Calculated properties

| Compound | Space group | Method | Result |
|---|---|---|---|
| MgIr5B4 | Cmmm | r²SCAN | ρ 13.38 g/cc; crystal binding energy relative to isolated atoms 6.44 eV atom⁻¹; Fermi-level density of states 0.15 per eV per atom |
| RbPbF₃ (rubidium lead fluoride) | Pnma | GGA-PBE | volume 21.8 A^3/atom |
| Fe₂P₂O₇ (ferrous pyrophosphate) | P2₁/c | r2SCAN+U | magnetization M 0.00 μ_B/atom |
| LiAuS₂ | C2/m | r²SCAN | magnetization M 0.00 μ_B/atom |